gas-phase reaction MnCp(vtms)(CO)2 → MnCp(CO)2 + SiMe3(vinyl), vtms: vinyltrimethylsilane by CCSD(T)//PBE0-D3(BJ) (remark: a ground state's spin is unsure) → bond dissociation enthalpy at 298 K 166.2 kJ/mol
SiOCN (amorphous, 11 at% H, model formula Si40O40N18C10H14), reaction Si-O + NH3 → Si-NH2 + H-O of one molecule with one Si-O bond, for one representative 1.62 Å Si–O bond, attacked Si coordinated by 3 O and 1 N, leaving O by 2 Si, Si–O–Si angle 120° by r²SCAN+rVV10 (remark: barely checked against measurements; the glass is a bond-switching model; probably about 0.2 eV too low, to judge by coupled cluster on molecules; the attacked bond doesn't fully break) → transition-state energy (relative to the free gas and the empty glass) 2.48 eV, activation barrier (from the molecule's lowest state beside the bond) 3.09 eV
disilicon dinitride oxide (Cmc2_1, #36), (F_O–Va_Si) defect complex, spin-1/2 center with charge -2 and roughly C1 symmetry by DD-PBE0 on HSE06 geometries → net spin on all the F atoms 0.00 electrons, net spin on all the N atoms 0.97 electrons, net spin on all the O atoms 0.00 electrons, net spin on all the Si atoms 0.03 electrons
a-SiO2 (4.1 OH/nm²), Mo(CO)6 adsorbed on a full inhibitor layer of methanesulfonic acid (bound by MeSO3H + OH* → CH3SO3* + H2O; 3.4 per nm²), 1.45 nm² surface unit cell by ωB97M-V//r²SCAN+rVV10 (remark: not checked against measurements; one patch of a glass that a learned potential made; the slab has a lower form) → molecular adsorption energy (negative if bound) -0.68 eV
a-InGaZnO (In:Ga:Zn = 1:1:2), Ga atom (neighbours O at 1.78, 1.83, 1.86 and 1.90 Å; nearest metal Ga at 2.78 Å; 2.56 Å from the defect) at interstitial H (charge 0; as H on metal; nearest metals Zn at 1.7 Å, Zn at 2.0 Å, Ga at 2.6 Å, Ga at 3.3 Å and In at 3.3 Å) by LAK on r²SCAN geometries (remark: a learned potential made the glass; the structure isn't a minimum in HSE06; the isotropic part lacks core polarization; this form is never the stable one in HSE06) → isotropic ⁶⁹Ga hyperfine coupling -44.7 MHz, principal ⁶⁹Ga hyperfine value (smallest in size) -43.4 MHz, principal ⁶⁹Ga hyperfine value (middle in size) -44.3 MHz, principal ⁶⁹Ga hyperfine value (largest in size) -46.4 MHz
initially clean Al(111) after adsorption of 1.2 Cl atoms per nm², surface unit cell of 0.83 nm² by RPBE//r²SCAN+rVV10 (remark: r2SCAN+rVV10 missed its lab check on level shifts) → work function 4.65 eV, change in work function from the unmodified surface 0.63 eV
substitutional Ta at the Mo site 4.1 Å below the Si-terminated Mo3Si(110) surface by rev-vdW-DF2 → height of Ta above the clean surface's top atoms -4.07 Å, displacement of Ta from the lattice site 0.02 Å, distance from Ta to the nearest Mo 2.47 Å, distance from Ta to the nearest Si 2.74 Å, Bader charge of Ta 0.69 e, largest displacement of a host atom 0.05 Å
one tin atom incorporated on the nickel sublattice of NiSi at 0.5 Å below the Ni/Si-terminated (111) face, lattice parameters b < a < c by rev-vdW-DF2 (remark: this method missed its lab check on pure metals; a host atom moved far off its site; reference state: metastable, as a structure with a displaced host atom lies over 1 eV lower) → segregation energy (from the like site 4.0 Å deep, negative if this site is favored) -3.16 eV
substitution equilibrium [Fe(H2O)6]³⁺ + Cl⁻ ⇄ [FeCl(H2O)5]²⁺ + H2O in aqueous medium by ωB97M-V/SMD//B3LYP-D4 with 12 explicit outer waters (remark: this method missed its lab check; the method's mean absolute error on like measurements is 1.8 log units) → log10 of the binding constant at 25 °C 0.5, standard Gibbs energy of reaction at 25 °C -2.8 kJ/mol
free pair of neutral potassium and rhenium atoms, zero of energy at infinitely separated atoms, lowest electronic state obtained by scalar-relativistic Hartree-Fock (remark: not checked against measurements) → interaction energy (0.7 Å apart) 624.3 eV, interaction energy (0.8 Å apart) 378.6 eV, interaction energy (0.9 Å apart) 235.4 eV
otherwise Br-terminated Si(001)-(2×1), reaction SiHCl3(g) → SiHCl2* + Cl* (dissociative adsorption) at the two atoms of one dimer (bare Si and bare Si), surface cell area 2.36 nm² by transition-state theory on r²SCAN+rVV10 (remark: this method missed its lab check on barriers) → log10 of the rate constant of crossing the barrier in s⁻¹ (from the adsorbed state, 800 °C) 10.6, log10 of the rate constant of crossing the barrier in s⁻¹ (from the adsorbed state, 1000 °C) 10.8
tantalum(IV) carbide (Fm-3m, #225), Al diffusing by the vacancy mechanism, C-site substitutional–vacancy pair, vacancy also on the C site by r2SCAN meta-GGA → Bader charge of Al (at the transition state) 0.87 e, magnetic moment of Al (at the transition state) 0.0 μB, relaxation volume (at the transition state) 15.3 Å³, shortest Al-C distance (at the transition state) 1.91 Å, shortest Al-Ta distance (at the transition state) 2.42 Å
gas-phase dissociation Al(OiPr) → Al + OiPr by ωB97M-V//ωB97X-D3(BJ) (remark: not checked against measurements) → bond dissociation energy at 0 K 5.14 eV
amorphous In-Ga-Zn oxide (In:Ga:Zn = 10:1:1), H atom (of a hydroxyl; nearest O at 0.969 and 2.30 Å; its O has In at 2.15 Å (which has 6 O), In at 2.27 Å (5 O), In at 2.48 Å (6 O)) at interstitial H (charge -1; as a hydroxyl; nearest metals In at 2.6 Å, Ga at 2.7 Å, In at 2.7 Å, In at 2.7 Å and In at 2.8 Å) by HSE06 on r²SCAN geometries (remark: such values missed their lab check, which had only other elements; a learned potential made the glass; it may ionize in a larger cell; metals trap two of the electrons, and in HSE06 such forms are almost never as stable as charge +1) → quadrupole coupling C_Q of ²H 0.292 MHz, field-gradient asymmetry η 0.06
organosilicate glass (SiCOH) with two methyl groups to three Si (modelled as Si27C18O45H54), reaction Si-CH3 + HCl → Si-Cl + CH4 of one molecule with one Si-CH3 bond, at one 1.84 Å bond picked as typical, with the attacked Si bonded to 3 O and 1 C, and the leaving C to 3 H and 1 Si at angles of 111°, 111° and 111° to the bond by transition-state theory on r²SCAN+rVV10 (remark: not checked against measurements; the glass is a bond-switching model; may be several orders of magnitude too high; no tunnelling or back reaction) → log10 of the rate constant in s⁻¹ (once the molecule is beside the bond, 25 °C) -19.3, log10 of the rate per bond in s⁻¹ (in equilibrium with the gas at 1 bar, 25 °C) -23.1
NiAs-type rhodium monotelluride, (11-20)-oriented single crystal, current direction [0001], completely diffuse boundary scattering at the surfaces by r²SCAN + a Boltzmann size-effect model (remark: not checked against measurements; its bulk resistivity comes from a calculation that missed its lab check) → thin-film resistivity at 295 K (5 nm thick) 29.3 μΩ cm, thin-film resistivity at 295 K (10 nm thick) 24.5 μΩ cm, thin-film resistivity at 295 K (20 nm thick) 22.1 μΩ cm
electron-induced ion-pair dissociation of gaseous Pt(C2H4)(CO)3 into C2H4⁺ and Pt(CO)3⁻ by B2GP-PLYP-D3(BJ)//ωB97X-D3(BJ) (remark: not checked against measurements) → thermochemical threshold energy at 0 K 9.40 eV
substitutional Mo at a top-layer Si site of Co/Si-terminated CoSi2(110), Mo moves off-site on relaxation by rev-vdW-DF2 → height of Mo above the clean surface's top atoms 0.07 Å, displacement of Mo from the lattice site 2.31 Å, distance from Mo to the nearest Si 2.42 Å, distance from Mo to the nearest Co 2.67 Å, Bader charge of Mo 0.26 e, largest displacement of a host atom 0.25 Å
aqueous [Ce(HO2)(OH)(H2O)5]⁺ ion, distorted dodecahedral, doublet, ligand bound by 1 O and 1 OH, protonated at coordinated O; ligand, in any protonation state: peroxide by ωB97M-V/SMD//B3LYP-D4 with no outer waters → HOMO energy -8.160 eV, LUMO energy (may be a diffuse state) 0.351 eV, continuum solvation energy -408.7 kJ/mol, dipole moment (about the center of mass) 5.08 D
adlayer of CHC on the Si termination of NiSi2(111), 1.15 nm² surface supercell by rev-vdW-DF2 (remark: not checked against measurements; the surface itself rearranges; at best metastable in rev-vdW-DF2; lies above a mixture of thinner and denser layers in rev-vdW-DF2) → mean formation energy per adsorbate (11.3 per nm², against CH4(g) and H2(g)) 3.90 eV
WNiP2 (P6_3/mmc, #194), cell and coordinates from the r²SCAN meta-GGA by HSE06 hybrid DFT → mean Fermi velocity 5.97 ×10⁵ m/s
single W-for-Al substitution in the terminating Al plane of Al3Ta(110) by rev-vdW-DF2 → height of W above the clean surface's top atoms 0.01 Å, displacement of W from the lattice site 0.01 Å, distance from W to the nearest Al 2.64 Å, distance from W to the nearest Ta 2.73 Å, Bader charge of W -1.68 e, largest displacement of a host atom 0.14 Å
AlH* -> Al* + H* on Al/Sc-terminated Al3Sc (111) by r²SCAN+rVV10//rev-vdW-DF2 (remark: the same calculation in rev-vdW-DF2 missed its lab check) → activation barrier from the adsorbed reactant 0.41 eV
the reaction Ta((CH3)3CN)(N(CH3)2)(NH3)* → Ta((CH3)3CN)(N(CH3)2)* + NH3* on N-terminated ε-TaN(10-11) by optB88-vdW//rev-vdW-DF2 (remark: the same calculation in rev-vdW-DF2 missed its lab check) → activation barrier from the adsorbed reactant 0.77 eV
F⁻-induced Si–O bond scission in the SiO2 model cluster Si(OH)3-OSiH3 in water, microsolvated by 4 extra waters, 1 mol/L etchant, associative route by ωB97M-V/SMD//B3LYP-D4 (remark: this method missed its lab check) → Gibbs energy of the reactant complex relative to the separated reactants (25 °C) 7.6 kJ/mol, Gibbs energy of the first transition state relative to the separated reactants (Si-F forms, 25 °C) 34.3 kJ/mol, Gibbs energy of the intermediate relative to the separated reactants (adduct, 25 °C) 19.4 kJ/mol, Gibbs energy of the second transition state relative to the separated reactants (Si-O breaks, 25 °C) 55.7 kJ/mol, Gibbs energy of the product complex relative to the separated reactants (25 °C) 25.2 kJ/mol
Ruddlesden-Popper phase Ca3Hf2O7, (001) film at 0% biaxial strain, space group Cmc21, the ideal Ruddlesden-Popper cell's axes a ≤ b by PBEsol on r²SCAN+rVV10 geometries (remark: not checked against measurements) → mean Born effective charge of Ca along a 2.37 e, mean Born effective charge of Ca along b 2.37 e, mean Born effective charge of Ca along c 2.48 e, mean Born effective charge of Hf along a 5.56 e, mean Born effective charge of Hf along b 5.56 e, mean Born effective charge of Hf along c 5.10 e
a-TiO2 (4.1 OH/nm²), reaction O-H* + Hf(NMe2)4 → O-Hf(NMe2)3* + HNMe2 (Hf(NMe2)4 = tetrakis(dimethylamido)hafnium) at a full inhibitor layer of butylphosphonic acid (bound by BuPO3H2 + OH* → PC4H10O3* + H2O; 3.4 per nm²), less one molecule per cell,, 1.46 nm² surface unit cell by rev-vdW-DF2//r²SCAN+rVV10 (remark: not checked against measurements; an unconfirmed saddle; one patch of a glass that a learned potential made; the reference layer relaxed to a lower form) → transition-state energy (relative to the separated reactants) 0.41 eV, activation barrier (from the adsorbed state) 1.02 eV, shift of the transition-state energy by the inhibitor (inhibited less uninhibited surface, each at its best site) 2.18 eV
Σ83 (992)[1-10] symmetric tilt grain boundary in bcc W by r2SCAN meta-GGA (remark: this method missed its lab check) → grain boundary energy 2.458 J/m², excess volume per area 0.28 Å
SiH2Cl2* ⟶ SiH2Cl* + Cl* at the Si-terminated (011) facet of IrSi (lattice constants b < a < c) by optB88-vdW//rev-vdW-DF2 (remark: not checked against measurements) → reaction energy (each species adsorbed separately) -1.59 eV
platinum (Fm-3m, #225), atomic hydrogen adsorbed on the (111) surface, non-reconstructed (332) vicinal, 12.8 Å terraces separated by close-packed type-B steps with triangular microfacets, H occupying fcc step sites 8.3 Å apart along the step, each binding 2 Pt on the step edge and 1 in the terrace by RPBE on rescaled PBEsol geometries (remark: not checked against measurements; a single point with large forces left, so relaxing it would change the energy) → energy relative to its best terrace site 0.03 eV
dissociation of adsorbed CH3CHCH2 into adsorbed CH3CHCH and H on Rh(111) by rev-vdW-DF2 → C-H distance in the transition state (breaking bond) 1.59 Å, magnitude of the transition state's imaginary frequency (rigid slab) 781 cm-1, net Bader charge on the adsorbate in the transition state -0.13 e, zero-point correction to the forward barrier -0.17 eV
lanthanum-doped GaN, hexagonal BN-like polymorph with planarity enforced, 8.33% cation-site doping, pinned to the wurtzite polymorph's (0001) surface mesh, biaxial in-plane strain of +3%, cation disorder from a single Ga44La4N48 SQS by r²SCAN+rVV10 (remark: the same calculation in HSE06 missed its lab check) → theoretical band gap (counting any defect levels) 1.76 eV